DFT results

Ba6AsP2N (space group P21/c) by r2SCAN+rVV10 → electron mass (at 17° from a) 0.31 m_e, electron mass (along b) 0.33 m_e, electron mass (at 17° from the normal to the ab plane) 0.42 m_e
hexagonal Ca₂Ir₃Ti (space group P6₃/mmc, no. 194) by r2SCAN → volume 18 Å³/atom
monoclinic CaPbSe₄Sr₂ (space group P2/m, no. 10) by HSE06 → computed band gap 2.9 eV
orthorhombic As₂BiLa₄ (space group Cmcm, no. 63) by r2SCAN+rVV10 → elastic constant (C11) 101 GPa, elastic constant (C12) 45.5 GPa, elastic constant (C13) 34.1 GPa, elastic constant (C22) 76.4 GPa, elastic constant (C23) 49.6 GPa, elastic constant (C33) 80.6 GPa